crystal & symmetry & method & net spin moment [μB per atom] \\
\hline
FeNiSi & Pnma, no. 62 & PBEsol & 0.50 \\